{"formula": "CdMn2Te3", "sg": "P3m1", "xc": "DFT-PBEsol", "remark": "doubtful: it includes the strain energy of another functional's geometry", "enthalpy of formation [eV atom⁻¹]": -0.08}
{"formula": "MoN3Nb2", "sg": "P-3m1", "xc": "MACE-MPA-0 (machine-learned potential)", "remark": "doubtful: it relaxed to a cell whose proportions differ from the given one's by over 8%", "enthalpy of formation [eV atom⁻¹]": -0.65}
{"formula": "KO6Sn2Y", "sg": "Amm2", "case": "space group Cm before optimization", "xc": "DFT (r2SCAN)", "enthalpy of formation [eV atom⁻¹]": -2.33}
{"formula": "Si3Ti2Zr3", "sg": "P6_3/mcm", "xc": "PET-OMAD-S (machine-learned potential)", "enthalpy of formation [eV atom⁻¹]": -0.91}
{"formula": "TaNiAl", "sg": "Cmmm", "xc": "DFT-PBEsol", "enthalpy of formation [eV atom⁻¹]": -0.25}
{"formula": "TaTi2Si3C6", "sg": "P3m1", "xc": "PET-MAD-S 1.6 (machine-learned potential)", "enthalpy of formation [eV atom⁻¹]": -0.26}
{"formula": "C3NZr4", "sg": "Pm-3m", "xc": "DFT-PBE", "remark": "doubtful: it includes the strain energy of another functional's geometry", "enthalpy of formation [eV atom⁻¹]": -1.17}
{"formula": "As4CdIn4S", "sg": "R3m", "xc": "PET-OMat-S (machine-learned potential)", "enthalpy of formation [eV atom⁻¹]": -0.31}
{"formula": "Ga2AlPAs2", "sg": "P3m1", "xc": "MACE-MPA-0 (machine-learned potential)", "enthalpy of formation [eV atom⁻¹]": -0.42}
{"formula": "LiGaS2", "sg": "P3m1", "xc": "PET-MAD-S 1.6 (machine-learned potential)", "enthalpy of formation [eV atom⁻¹]": -1.09}
{"formula": "C4Sn", "sg": "R3m", "xc": "PET-OMat-S (machine-learned potential)", "enthalpy of formation [eV atom⁻¹]": 1.31}
{"formula": "Ge2O6ScTa", "sg": "Fm-3m", "xc": "DFT (LDA)", "enthalpy of formation [eV atom⁻¹]": -2.33}
{"formula": "Mo4S4SeTe3", "sg": "Cm", "xc": "PBE+D3(BJ)", "enthalpy of formation [eV atom⁻¹]": -0.64}
{"formula": "NSTa", "sg": "P2_1/c", "xc": "DFT (r2SCAN)", "enthalpy of formation [eV atom⁻¹]": -1.04}
{"formula": "Al2O6ScY", "sg": "Imm2", "xc": "DFT-PBE", "enthalpy of formation [eV atom⁻¹]": -3.21}
{"formula": "In4S3Se3", "sg": "R32", "xc": "DFT (r2SCAN)", "enthalpy of formation [eV atom⁻¹]": -0.69}